Simulation summary

rhombohedral La2ZnSnO6 (R-3) by r2SCAN meta-GGA -> magnitude of e²qQ/h at the O site 3.22 MHz, highest nuclear quadrupole resonance frequency of oxygen 0.946 MHz
tetragonal Ta4Sb (I4/m) by r2SCAN meta-GGA -> magnitude of e²qQ/h at the Sb site 68.9 MHz, highest nuclear quadrupole resonance frequency of antimony 20.7 MHz
orthorhombic La2ZnScS5 (Cmc2_1) by r2SCAN meta-GGA -> magnitude of e²qQ/h at the Sc site 2.20 MHz, highest nuclear quadrupole resonance frequency of scandium 0.451 MHz
Ho3Mn3Ga2Si (P-62m) by r2SCAN meta-GGA -> magnitude of e²qQ/h at the Ga site 11.8 MHz, highest nuclear quadrupole resonance frequency of gallium 6.51 MHz, Si-site Vzz -0.93 ×10²¹ V/m², Si quadrupolar asymmetry parameter ηQ 0.28
CuGa2AsSe2 (Cmc21) by r2SCAN meta-GGA -> magnitude of e²qQ/h at the Ga site 34.7 MHz, highest nuclear quadrupole resonance frequency of gallium 17.4 MHz, As-site Vzz -19.4 ×10²¹ V/m², As quadrupolar asymmetry parameter ηQ 0.38, magnitude of e²qQ/h at the As site 146 MHz, highest nuclear quadrupole resonance frequency of arsenic 74.6 MHz
MnIn(BF4)2 (P-3m1) by r2SCAN+U -> magnitude of e²qQ/h at the In site 816 MHz, highest nuclear quadrupole resonance frequency of indium 136 MHz, B-site Vzz -0.41 ×10²¹ V/m², B quadrupolar asymmetry parameter ηQ 0.00, magnitude of e²qQ/h at the B site 0.401 MHz, highest nuclear quadrupole resonance frequency of boron 0.200 MHz
monoclinic KHF (C2/m) by r2SCAN+rVV10 -> magnitude of e²qQ/h at the H site 0.199 MHz, highest nuclear quadrupole resonance frequency of hydrogen 0.150 MHz, F-site Vzz 0.54 ×10²¹ V/m², F quadrupolar asymmetry parameter ηQ 0.09
orthorhombic Fe14CoGe (Cmmm) by r2SCAN meta-GGA -> magnitude of e²qQ/h at the Ge site 9.46 MHz, highest nuclear quadrupole resonance frequency of germanium 1.48 MHz
K2ZrGe2O7 (C2/c) by r2SCAN meta-GGA -> magnitude of e²qQ/h at the Zr site 14.4 MHz, highest nuclear quadrupole resonance frequency of zirconium 3.82 MHz, Ge-site Vzz 6.85 ×10²¹ V/m², Ge quadrupolar asymmetry parameter ηQ 0.31, magnitude of e²qQ/h at the Ge site 32.5 MHz, highest nuclear quadrupole resonance frequency of germanium 5.37 MHz
orthorhombic Ba5Bi2Sb (Pbam) by r2SCAN+rVV10 -> magnitude of e²qQ/h at the Sb site 182 MHz, highest nuclear quadrupole resonance frequency of antimony 53.4 MHz
C8H9NO4S (P-1) by r2SCAN+rVV10 -> magnitude of e²qQ/h at the S site 9.55 MHz, highest nuclear quadrupole resonance frequency of sulfur 4.83 MHz
monoclinic CaMnF5 (C2/c) by r2SCAN+U -> magnitude of e²qQ/h at the Mn site 54.7 MHz, highest nuclear quadrupole resonance frequency of manganese 15.2 MHz
monoclinic CaLaO2I (P2_1/m) by r2SCAN+rVV10 -> magnitude of e²qQ/h at the La site 65.0 MHz, highest nuclear quadrupole resonance frequency of lanthanum 13.9 MHz, I-site Vzz 4.81 ×10²¹ V/m², I quadrupolar asymmetry parameter ηQ 0.98, magnitude of e²qQ/h at the I site 80.0 MHz, highest nuclear quadrupole resonance frequency of iodine 21.2 MHz
Ca2Pt3In (R-3m) by r2SCAN meta-GGA -> magnitude of e²qQ/h at the In site 232 MHz, highest nuclear quadrupole resonance frequency of indium 38.7 MHz
hexagonal SrCaNi4Si2 (P-6m2) by r2SCAN meta-GGA -> magnitude of e²qQ/h at the Ca site 3.74 MHz, highest nuclear quadrupole resonance frequency of calcium 0.802 MHz, Si-site Vzz 5.64 ×10²¹ V/m², Si quadrupolar asymmetry parameter ηQ 0.00
tetragonal ScCuGa5 (P4/mmm) by r2SCAN meta-GGA -> magnitude of e²qQ/h at the Cu site 2.27 MHz, highest nuclear quadrupole resonance frequency of copper 1.14 MHz